Q: What does DFT-r2SCAN give for LiDyP4O12 in C2/c (at a temperature of 600 K)?
A: The third-order force as a percentage of the second-order force for classical thermal displacements is 18, the percent of heat-carrying phonon scattering due to four-phonon processes is 23 and the coherences' conductivity κC as a percentage of total lattice thermal conductivity is 32.

Task: estimate the DFT-r2SCAN result for Cr3B2 in P4/mbm.
Answer: 1D u_rms(Cr) at 0 K 0.036 Å and 1D u_rms(B) at 0 K 0.053 Å

Task: estimate the HSE06 + spin-orbit coupling result for mobile electrons in Be2TeSe in I-42d.
Answer: thermoelectric power (TEP) at 600 K with doping of 1e+18 per cubic centimetre -562 μV K⁻¹, thermoelectric power (TEP) at 600 K with doping of 1e+19 per cubic centimetre -365 μV K⁻¹, thermoelectric power (TEP) at 600 K with doping of 1e+20 per cubic centimetre -179 μV K⁻¹ and thermoelectric power (TEP) at 600 K with doping of 1e+21 per cubic centimetre -54 μV K⁻¹

Q: What does DFT-r2SCAN give for Er2SiO4S in Cmce?
A: The heat capacity per unit mass at constant volume and 298 K is 0.325 kJ/(kg K).

Q: What does DFT-r2SCAN give for Ca3CuAg in P21/m?
A: The ħω_ph at 50% of cumulative ρ(77 K) is 8.1 meV.

Q: What does DFT-r2SCAN give for BaYInO4 in P21/c (at 600 K)?
A: The median heat-carrier MFP is 26 nm, the median vg of heat-carrying phonons is 2.7 km s⁻¹ and the median lifetime of heat-carrying phonons is 8.5 ps.

Task: estimate the r2SCAN + spin-orbit coupling result for mobile holes (h⁺) in LaCuOSe in P4/nmm.
Answer: maximum PF/τ at 300 K 8.0 ×10¹⁰ W/(m K² s), maximum PF/τ at 600 K 21 ×10¹⁰ W/(m K² s) and maximum PF/τ at 900 K 31 ×10¹⁰ W/(m K² s)

Task: estimate the DFT-r2SCAN result for CuBS2 in P21 (remark: signs depend on the cell's orientation).
Answer: piezoelectric charge coefficient d14 6.0 pC/N, piezoelectric charge coefficient d16 -1.6 pC/N, piezoelectric charge coefficient d21 11.9 pC/N, piezoelectric charge coefficient d22 -10.0 pC/N, piezoelectric charge coefficient d23 -10.1 pC/N and piezoelectric charge coefficient d25 28.6 pC/N

Q: What does HSE06 + spin-orbit coupling give for mobile holes (h⁺) in β-CsPbBr3?
A: The thermoelectric power (TEP) at 900 K with doping of 1e+18 per cubic centimetre is 443 μV K⁻¹, the thermoelectric power (TEP) at 900 K with doping of 1e+19 per cubic centimetre is 252 μV K⁻¹ and the thermoelectric power (TEP) at 900 K with doping of 1e+20 per cubic centimetre is 107 μV K⁻¹.

Task: estimate the HSE06 + spin-orbit coupling result for mobile electrons in Na3RhH6 in Pnma.
Answer: thermoelectric power (TEP) at 600 K with doping of 1e+18 per cubic centimetre -594 μV K⁻¹, thermoelectric power (TEP) at 600 K with doping of 1e+19 per cubic centimetre -397 μV K⁻¹, thermoelectric power (TEP) at 600 K with doping of 1e+20 per cubic centimetre -208 μV K⁻¹ and thermoelectric power (TEP) at 600 K with doping of 1e+21 per cubic centimetre -67 μV K⁻¹

Task: estimate the DFT-r2SCAN result for KPrF4 in Pnma (remark: without LO-TO splitting).
Answer: highest-frequency Γ mode without LO–TO splitting 420 cm⁻¹

Task: estimate the HSE06 + spin-orbit coupling result for KPd2O3 in R-3m.
Answer: Seebeck coefficient at zero doping and 900 K with 1/τ(E) ∝ DOS(E) 691 μV K⁻¹

Q: What does DFT-r2SCAN give for Ca2PtO4 in Cmmm (at a temperature of 600 K)?
A: The phonon thermal conductivity along the a axis is 6.5 W/(m K), the b-axis lattice thermal conductivity is 5.9 W/(m K) and the lattice thermal conductivity κl in the c direction is 19 W/(m K).

Task: estimate the DFT-r2SCAN result for CdZn4Se4S in Imm2 (remark: signs depend on the cell's orientation).
Answer: piezoelectric charge coefficient d15 -2.0 pC/N, piezoelectric charge coefficient d24 2.3 pC/N, piezoelectric charge coefficient d31 -0.8 pC/N, piezoelectric charge coefficient d32 1.0 pC/N and piezoelectric charge coefficient d33 -0.2 pC/N

Q: What does HSE06 + spin-orbit coupling give for electrons in Li2CdSiS4 in Pmn21?
A: The thermoelectric power (TEP) at 300 K with doping of 1e+18 per cubic centimetre is -348 μV K⁻¹, the thermoelectric power (TEP) at 300 K with doping of 1e+19 per cubic centimetre is -164 μV K⁻¹ and the thermoelectric power (TEP) at 300 K with doping of 1e+20 per cubic centimetre is -47 μV K⁻¹.

Task: estimate the DFT-r2SCAN result for Rb2Tl2PdO6 in C2/m (at a temperature of 300 K).
Answer: phonon thermal conductivity along the a axis 3.5 W/(m K), b-axis lattice thermal conductivity 3.1 W/(m K) and lattice thermal conductivity κl in the c direction 2.0 W/(m K)

Task: estimate the r2SCAN+U result for Ni5(SeO3)4Br2 in P-1 (at a temperature of 300 K).
Answer: median heat-carrier MFP 40 nm, median vg of heat-carrying phonons 2.4 km s⁻¹ and median lifetime of heat-carrying phonons 15 ps

Task: estimate the DFT-r2SCAN result for Ag2RhF6 in P42/mnm (remark: has imaginary modes; may be too low, without LO-TO splitting).
Answer: high-frequency edge of the phonon DOS 545 cm⁻¹

Task: estimate the DFT-r2SCAN result for Ba7CaIr2O12 in R32.
Answer: average self-force constant of Ba 104 N/m, average self-force constant of Ca 140 N/m, average self-force constant of Ir 512 N/m and average self-force constant of O 124 N/m

Task: estimate the DFT-r2SCAN result for SrFe2OSe2 in Pmmn.
Answer: net magnetic moment μ 0.00 Bohr magnetons per atom

Task: estimate the r2SCAN + spin-orbit coupling result for TmAgSi in P-62m (remark: The undoped crystal's own electrons and holes change the coefficient by 10 μV/K or more up to 10²¹ per cm³ at 300 K, up to 10²¹ at 600 K and up to 10²¹ at 900 K, and the second set's often at heavier doping and lower temperature too. Those values, of which some even have their sign reversed, hang on the overlap, and on giving electrons and holes the same relaxation time. r2SCAN can close a real gap. In the DFT code and without spin-orbit coupling, HSE06 gives these bands no gap).
Answer: S (undoped, 300 K) -15 μV K⁻¹, S (undoped, 600 K) -15 μV K⁻¹ and S (undoped, 900 K) -7 μV K⁻¹

Task: estimate the r2SCAN+U result for Ba2Fe2O5 in Imma (remark: without LO-TO splitting).
Answer: highest-frequency Γ mode without LO–TO splitting 805 cm⁻¹

Q: What does DFT-r2SCAN give for CaAgPO4 in Cmcm (remark: without LO-TO splitting)?
A: The highest-frequency Γ mode without LO–TO splitting is 1076 cm⁻¹.

Task: estimate the r2SCAN+rVV10 result for LaSe2 in P21/c (at a temperature of 300 K).
Answer: 50% thermal conductivity accumulation frequency at 100 nm grain size 61 cm⁻¹ and 90% thermal conductivity accumulation frequency at 100 nm grain size 130 cm⁻¹